First-principles data

Calculations on C₁₈H₁₀O₄ [P1̄] with r2SCAN+D3(BJ) (remark: doubtful) yield a hole effective mass (harmonic mean over directions) of 0.915 m₀.
Calculations on CO₂-III with r2SCAN+D3(BJ) yield a hole effective mass (harmonic mean over directions) of 2.819 m₀.